Formula; Space group; Case; Method; Remark; Result
clean Ru(0001) surface; -; "C atom (bonded to 2 H and 2 C; one of 2 alike) of intact adsorbed BuNH2, coverage = 0.99/nm2"; r²SCAN ΔSCF on r²SCAN+rVV10 geometries; not checked against measurements; "core-level C 1s binding-energy shift (relative to C bonded to 2 H and 2 C in gaseous BuNH2, a mean over 2 such atoms, after adding the adsorbate-free surface's work function) -0.62 eV; initial-state part of the C 1s shift (relative to C bonded to 2 H and 2 C in gaseous BuNH2, a mean over 2 such atoms, after adding the adsorbate-free surface's work function) 1.55 eV; final-state (screening) part of the C 1s shift (relative to C bonded to 2 H and 2 C in gaseous BuNH2, a mean over 2 such atoms, after adding the adsorbate-free surface's work function) -2.17 eV"
cubic Y2O3; Ia-3; Si on Y's site, charge 0, spin 1/2, on the Y site with 6 O at a mean 2.28 Å, about C1 symmetry, nucleus: O with 1 Si at 1.66 Å and 3 Y at 2.52 to 2.75 Å, 2.65 Å from the atom with the most spin; HSE06; this charge is never the stable one; "¹⁷O principal hyperfine coupling constant (smallest in magnitude) -34.4 MHz; intermediate-magnitude principal value of the ¹⁷O hyperfine tensor -34.9 MHz; largest-magnitude principal value of the ¹⁷O hyperfine tensor -40.1 MHz; core-polarisation term of the isotropic ¹⁷O HFCC 0.57 MHz"
α-Al2O3; R-3c, No. 167; Mg_Al–H_i, spin-polarized, total moment 0 μB at charge state 0 and 1 μB at charge state -1, not the lowest-energy structure but a metastable one at charge state 0; HSE06; one charge is never the lowest (negative U); "acceptor ionization energy (0/-) 6.38 eV; (0/-) acceptor level below the conduction band 1.74 eV"
wurtzite GaN; P63mc; B on Ga's site next to Mn on Ga's site, charge +2, spin 1, about Cs symmetry, nucleus: B with 3 N at 1.53 Å, part of the defect, 3.64 Å from the atom with the most spin; r²SCAN on HSE06 geometries; -; "boron-11 quadrupole coupling constant (QCC) 3.58 MHz; atomic spin population (Voronoi partitioning) 0.002 electrons"
the reaction HCHO* → CH2* + O* on Al-terminated Ni2Al3(10-11); -; -; harmonic transition-state theory on rev-vdW-DF2; this method missed its lab check on barriers; "log10 of the forward rate coefficient in s⁻¹ at 200 °C 5.1; log10 of the forward rate coefficient in s⁻¹ at 300 °C 6.6; log10 of the forward rate coefficient in s⁻¹ at 400 °C 7.7; log₁₀(k_−1/s⁻¹), reverse step, per site with θ = 1 for each reacting adsorbate, T = 300 °C -8.7; log10 of the reaction probability per incident gas molecule at 300 °C 0.0"
initially adsorbate-free p(2×2) buckled-dimer Si0.5Ge0.5(100), bearing 13.1 adsorbed O atoms per nm²; -; removal of one surface atom as GeO(g), surface area of 1.23 nm² per cell; r²SCAN+rVV10; "not checked against measurements; a rebuilt layer, which a real surface needn't reach; an upper bound; one random arrangement of the alloy"; minimum removal energy over the sites sampled, any ligands coming from the surface 5.57 eV
bare (10-10) face of AlN; -; "N atom (in C8H24N4Ta; bonded to 2 C and Ta; one of 2 alike) of reacted Ta(NMe2)5 (split into C8H24N4Ta (on Al and N) and C2H6N (on Al)), coverage = 0.59/nm2"; PBEsol ΔSCF on r²SCAN+rVV10 geometries; "not checked against measurements; other products may be lower"; N 1s core-level shift vs. N bonded to 2 C and Ta in gas-phase Ta(NMe2)5, averaged over 5 such atoms 1.47 eV
H/Ge(111) at 1 ML coverage (one H atop each surface Ge); -; band of the Ge-H stretch of GeH bonded to three Ge (5 modes per cell) at the reacting site before the step Ge-H* + Hf(NMe2)4 → Ge-Hf(NMe2)3* + HNMe2, in-plane cell area of 1.2 nm²; rev-vdW-DF2; -; intensity-weighted mean harmonic frequency 1958 1/cm
BaF2(111) facet; -; reaction Ba(C2H5)2* → Ba vacancy + Ba(C2H5)2(g) at a top Ba atom (originally bonded to 7 F), surface area of 1.48 nm² per cell; HSE06-D3(BJ)//r²SCAN+rVV10; not checked against measurements; energy change on desorption of the etch product 5.34 eV
m-ZrO2; -; C_O–Mg_Zr, charge -1, spin 1/2, on the O site with 3 Zr at a mean 2.09 Å, about C1 symmetry, nucleus: Mg with 6 O at 2.03 to 2.43 Å and 1 C at 2.50 Å, part of the defect, 2.5 Å from the atom with the most spin; DD-PBE0 on HSE06 geometries; "this charge is never the stable one; the isotropic part lacks core polarization"; "isotropic part of the ²⁵Mg hyperfine tensor 0.60 MHz; anisotropic ²⁵Mg hyperfine coupling constant b (A∥ = a + 2b) -0.13 MHz"
OH-covered monoclinic HfO2(-111) (2.3 terminal OH nm⁻², 2.3 bridging OH nm⁻²); -; "band of the symmetric C-H stretch of CH3 bonded to C (mixed with the symmetric C-H stretch of CH2 bonded to two C; one mode per cell) at the reacting site after the step O-H* + Si(nPr)Cl3 → O-Si(nPr)Cl2* + HCl, in-plane cell area of 1.3 nm²"; PBEsol; the product may have lower forms; d_avg of the bonds involved in the stretching mode 1.104 angstrom
zinc-blende GaSb; -; V_Ga, spin state with total moment 1 μB for defect charge -2 and 0 μB for defect charge -3; DD-r²SCAN; "depends on the cell's size; such values missed their lab check"; "luminescence band width at 0 K for capture of an electron by the defect with charge -2 0.07 eV; full width at half maximum of the emission band at 0 K for hole capture at charge -3 0.05 eV"
a 6-atom Al cluster on α-cristobalite SiO2(101) with 2.4 OSiMe3 and 2.4 OH per nm²; -; unreacted with the surface; r²SCAN+rVV10; "this method missed its lab check; may include a change of the surface itself; an atom lies within the surface; rests on an intact structure that is metastable against reacting with the surface; the flat form isn't level"; relative energy of the upright or heaped isomer with respect to the flat-lying isomer -1.07 eV
Mo((CH3)3CN)2(N(CH3)2)2 adsorbed on Mo(321) precovered with 3.0 N(CH3)2 per nm²; -; 1.67 nm² cell; RPBE//rev-vdW-DF2; "the same calculation in rev-vdW-DF2 missed its lab check on clean surfaces; the program warned about an electronic state; an adsorbed state may be short-lived; it binds differently on the clean surface"; adsorption energy penalty vs. the clean surface (positive = weaker binding) 1.15 eV
a single In adatom on Rh(110); -; -; RPBE; the same calculation in r2SCAN+rVV10 missed its lab check on barriers; "lowest hopping diffusion barrier 0.272 eV; adatom migration barrier for hopping in the second most favourable direction 0.798 eV; adatom–substrate atom exchange barrier 0.782 eV"
w-AlN with 4.17% P on the anion sublattice; -; free of stress, Al48P2N46 per cell, coherent 180° polarization switching through the hexagonal layered form; r²SCAN+rVV10; not checked against measurements; "ferroelectric switching barrier 291.7 meV per formula unit; ΔE(reversed − initial), same dopant site occupancy 0.0 meV per formula unit; c-axis spontaneous polarization, half the polarization change on switching 130.7 μC/cm2"
V_O–F complex near the m-HfO2(001)/a-SiO2 interface; -; within monoclinic HfO2, 0.5 Å away from interface no. 2; r²SCAN; "one site in one model; not checked against measurements"; E_bind of F (isolated-atom reference, positive = stable against loss of the atom), same charge 0 with and without the atom 6.00 eV
Mg-doped polar orthorhombic HfO2 (Pca2₁) with Mg on 6.25% of cation sites and charge-compensating vacancies on 3.12% of O sites; -; lattice-matched to the polar phase's (111) plane under +2% biaxial strain, own minimum-energy orientation, cation disorder from a single Hf30Mg2O62 SQS; PBEsol; not checked against measurements; "smallest pseudocubic lattice constant 5.066 angstrom; intermediate pseudocubic lattice parameter 5.107 angstrom; largest of the three pseudocubic cell lengths 5.205 angstrom"
gaseous SiMe(OMe); -; name: methoxo(methyl)silicon; G0W0@ωB97X-D3(BJ)//ωB97X-D3(BJ); not checked against measurements; "binding energy of the occupied level numbered 9 from the HOMO, degenerate sets counted once 22.2 eV; binding energy of the occupied level numbered 10 from the HOMO, degenerate sets counted once 22.9 eV; binding energy of the occupied level numbered 11 from the HOMO, degenerate sets counted once 31.2 eV"
aluminum- and gadolinium-doped Pca2_1 HfO2 with the two dopants on 6.25% and 6.25% of the cation sites respectively and 3.12% of the O sites vacant for charge compensation; -; stress-free, one Hf28Al2Gd2O62 SQS, monodomain, 1 = long axis, 3 = polarization direction with fluorite as the nonpolar reference; r²SCAN+rVV10; the polar phase is strongly distorted; clamped-ion elastic modulus C33 466 GPa
clean (0001) surface of β-Si3N4; -; "Cl atom (bonded to Ta; Cl-Ta 2.30 Å) of intact adsorbed TaCl5, coverage = 0.67/nm2"; r²SCAN ΔSCF on r²SCAN+rVV10 geometries; "its lab check passed, but had no case like this; the surface is metastable, as it has a lower form; partly dissociated, with a bond stretched by over 18%; less sure, as electrons probably drifted into a level that the hole pulls down"; Cl 2p3/2 BE (vs. E_vac of the adsorbate-free surface, one-point calibration to experiment) 205.05 eV
Ni2Si; Pnma; free-standing 1.05 nm diameter [010] nanowire, 30 atoms per repeat, as Ni20Si10, 300 K, current along the wire; PBEsol on rescaled r²SCAN geometries; "not checked against measurements; functionals differ widely on its moments; its moments gain little, and may vanish with more k-points"; "ballistic conductance 6.68 G₀; area-normalized ballistic conductance 0.600 ×10¹⁵ S/m²; specific ballistic conductance (G/A) divided by its bulk value 0.909; fraction of bulk conductivity at the same constant scattering time 0.553"
non-crystalline In–Ga–Zn oxide with [In]:[Ga]:[Zn] = 3:1:2; -; "Ga atom (bonded to 4 O; 3.31 Å from the defect) at an O vacancy holding one H (charge -1; as H on metal; the missing O was bonded to 1 In and 2 Zn; nearest metals Zn at 1.8 Å, In at 1.9 Å, Zn at 1.9 Å, In at 3.1 Å and Ga at 3.5 Å)"; r²SCAN; "not checked against measurements; a learned potential made the glass; it may ionize in a larger cell; metals trap two of the electrons, and in HSE06 such forms are almost never as stable as charge +1; without the cell's charged background, about 0.2 eV higher per unit of positive charge; with the core hole its sign may differ"; "initial-state Ga 1s core-level shift (CLS) from the mean Ga binding energy in the defect-free film 0.16 eV; initial-state ΔBE(Ga 1s) vs. the same atom without the defect -0.12 eV"
hydroxylated wurtzite ZnO(0001) surface with 5.6 OH per nm² in bridge sites; -; "surface Zn atom (bonded to 3 O, and to Cl of the adsorbate; 1.3 Å below the adsorbate-free surface's top heavy atom) beside the adsorbed product of the step O-SnCl3* + H2O → O-SnCl2(OH)* + HCl (earlier: SnCl4 binds at O-H and loses Cl as HCl), coverage = 0.92/nm2"; HSE06 ΔSCF on r²SCAN+rVV10 geometries; "its lab check passed, but had no case like this; the slab has an unscreened polarization field; the slab's own field lowers the top's lines by roughly 0.2 eV against the substrate's; its calibration, in a metal, may not carry over; the product may have lower forms"; Zn 2p3/2 BE (vs. E_vac of the adsorbate-free surface, one-point calibration to experiment) 1024.25 eV
C; Fd-3m; Mg on C's site, net spin 2 μB at charge 0 and 1 μB at charge -1; r²SCAN; -; "ΔQ in the one-dimensional configuration coordinate diagram (0/-1) 0.32 amu^½ Å; ΔR_max between charge states 0 and -1 0.04 angstrom"
indium zinc oxide (amorphous, 1 In per 2 Zn); -; O atom (bonded to 2 In and 2 Zn at 1.96 to 2.24 Å), defect-free, melt-quenched sample 4; HSE06 on r²SCAN geometries; "such values missed their lab check; a learned potential made the glass"; C_Q(¹⁷O) -1.85 MHz
MFM capacitor at 0 V (ferroelectric: Pca21 Hf0.5Zr0.5O2 (111), both electrodes: Pt (111)); -; 6 cation planes thick, ordered alloy, fcc Pt strained to fit the film, abrupt single-domain model, polarization counted from cubic fluorite, with La in place of all the outermost cations and 1/2 O removed for each outermost cation at its top interface; r²SCAN+rVV10; "not checked against measurements; an electrode reconstructed"; "change in mean electron barrier of both interfaces on polarization reversal (Pup − P_down) -0.14 eV; areal energy difference ΔE/A (polarised up minus polarised down) -0.09 J m-2; top-electrode bias that makes the up and down polarization states degenerate, to first order 0.15 V"
ZB GaAs; -; As_Ga–H_i, charge +1, C3v symmetry, local vibrational mode: the highest of 2, mainly a stretch of As-H; PBEsol at r²SCAN's lattice; -; harmonic frequency calculated in the 64-atom host supercell with one k-point 1894 1/cm
Al diffusion along the coincidence interface of Mo(110) with β-Si3N4(0001); -; matched at 15:2 surface cells, rotated by 19.5°, Si3N4 strained by 3.6% and 1.5%; PBEsol; "the same calculation in r2SCAN missed its lab check; an idealized interface"; "activation energy for migration of the Al–vacancy pair on Mo sites along [-111] 2.80 eV; activation energy for migration of the Al–vacancy pair on Mo sites along [1-12] 2.80 eV; Al interstitial/interstitialcy migration energy, [-111] direction 3.15 eV; Al interstitial/interstitialcy migration energy, [1-12] direction 2.97 eV"
SiO2/Si(110); -; "Si atom (bonded to 1 H at 1.60 Å, 1 O at 1.61 Å and 2 Si at 2.34 to 2.38 Å; bonded to the added H; 1.0 Å into the Si from the interface) at interstitial H (charge +1; 1.3 Å into the Si from the interface) in a stack"; HSE06; one small model of the interface; ground-state intrinsic atomic orbital (IAO) charge on the silicon atom 0.76 e
Si2N2O/Si(001); -; "N vacancy (charge +1; 4.6 Å into the amorphous Si2N2O from the interface; nearest its centre are N at 1.5 Å, Si at 1.7 Å and Si at 1.9 Å) in a stack"; PBEsol on HSE06 geometries; "atoms' shifts narrowly missed their lab check; one small model of the interface"; "defect-induced Si 2p core-level binding-energy shift without final-state effects, for an individual atom 3.2 Å from the defect centre 0.53 eV; defect-induced N 1s core-level binding-energy shift without final-state effects, for an individual atom 3.3 Å from the defect centre 0.31 eV; defect-induced N 1s XPS binding energy shift in the initial-state approximation for the one atom of the lower-valued of 2 types located 3.4 Å from the center of the defect -0.15 eV; defect-induced chemical shift of the nitrogen 1s binding energy (initial state, one atom, higher-valued of 2 environments at 3.4 Å from the defect centre) 0.60 eV; defect-induced Si 2p core-level binding-energy shift without final-state effects, for an individual atom 3.4 Å from the defect centre 0.44 eV"
zinc blende ZnO co-doped with 25% Na and 25% In on the cation sites; -; 0 GPa, Zn24Na12In12O48 quasirandom supercell, single configuration; HSE06 on r²SCAN+rVV10 geometries; not checked against measurements; "valence band top measured from that of the wurtzite phase, using anion alignment 0.47 eV; conduction-band offset relative to the wurtzite phase, aligned at the anions -0.18 eV"